Simulation summary

At the HSE06 level, K2 Pb1 Se4 Sn2 (C2/m, No. 12) shows a unit cell dimension a of 17.83 Å, a unit-cell edge length b of 4.205 Å, a unit-cell parameter c of 8.634 Å, a theoretical density of 4.884 g/cc, an average nearest-neighbour interatomic distance of 2.857 Å and a β angle of the conventional unit cell of 118.2 deg.